Computed values

crystal  system  method  remark  mean displacement of the anion sublattice relative to the cation sublattice [Å]  average dynamical charge per anion along the switching path [e]
vacancy-compensated Sc-doped Pca2₁ Hf0.5Zr0.5O2, Sc on 6.25% of cation sites and vacancies on 1.56% of O sites  ε = -1% (biaxial), (111) film, Hf15Zr15Sc2O63 SQS supercell, uniform P reversal, oxygen moving across the cation planes via a Pbcm structure  r²SCAN+rVV10  -  0.688  -2.02
polar orthorhombic (Pca21) HfO2 with La on 12.5% of the cation sites and W on 6.25% of the cation sites  zero pressure, single Hf26La4W2O64 SQS realization, uniform (no nucleation or domain walls) switching via Pbcm with through-plane O displacement past the cations  r²SCAN+rVV10  -  0.789  -2.04
wurtzite-structure AlN with an overall cation-site In fraction of 8.33% and the dopants placed only in every other basal plane  zero stress, Al44In4N48 supercell, homogeneous polarization switching via the layered hexagonal phase  r²SCAN+rVV10  -  1.200  -2.97
Gd,Si-codoped polar orthorhombic (Pca2_1) HfO2 with Gd on 6.25% and Si on 3.12% of the cation sites and compensating vacancies on 1.56% of the O sites  zero stress, single Hf29Gd2SiO63 SQS cell, homogeneous polarization switching with polar and spacer layers interchanged  r²SCAN+rVV10  includes an atom's hop to another site  0.484  -1.94
polar orthorhombic (Pca21) ZrO2 with Y on 6.25% of the cation sites and Ta on 6.25% of the cation sites  uniform switching through the tetragonal structure, (001) film, ε_biax = -2%, one quasirandom Zr28Y2Ta2O64 cell  r²SCAN+rVV10  -  0.602  -2.05
polar orthorhombic (Pca21) ZrO2 with Sb on 12.5% of the cation sites and compensating vacancies on 3.12% of the O sites  stress-free, one quasi-random Zr28Sb4O62 cell, uniform polarization reversal through the tetragonal structure  r²SCAN+rVV10  -  0.431  -1.88
polar orthorhombic (Pca21) HfO2 with N on 6.25% of the anion sites and compensating vacancies on 3.12% of the O sites  stress-free, Hf32O58N4 cell, uniform polarization reversal with oxygen crossing the cation planes, through Pbcm  r²SCAN+rVV10  -  0.784  -2.10
vacancy-compensated Zn-doped Pca2₁ ZrO2, Zn on 6.25% of cation sites and vacancies on 3.12% of O sites  zero external stress, single Zr30Zn2O62 SQS cell, concerted ferroelectric switching via tetragonal geometry  r²SCAN+rVV10  -  0.488  -1.98
Ge-doped polar orthorhombic ZrO2 (Pca2₁) with Ge on 6.25% of cation sites  ε = 0% (biaxial), (111) film, Zr30Ge2O64 SQS supercell, uniform P reversal, oxygen moving across the cation planes via a Pbcm structure  r²SCAN+rVV10  -  0.798  -2.03
HfO2:(Al,F) in the polar Pca2₁ phase, 6.25% cation-site Al and 3.12% anion-site F  zero external stress, single Hf30Al2O62F2 SQS cell, concerted ferroelectric switching via tetragonal geometry  r²SCAN+rVV10  the tetragonal structure is distorted  0.517  -1.88
La-doped wurtzite Al0.67Sc0.33N with La on 8.33% of cation sites  biaxially strained (+3%) (0001) film, single Al28Sc16La4N48 SQS, coherent polarization reversal through the layered hexagonal phase  r²SCAN+rVV10  -  0.852  -3.10
Ti-doped polar orthorhombic ZrO2 (Pca2₁) with Ti on 6.25% of cation sites  film orientation (111), biaxial strain -1%, one Zr30Ti2O64 SQS, switching path: uniform, polar ↔ spacer layer swap  r²SCAN+rVV10  -  0.589  -1.98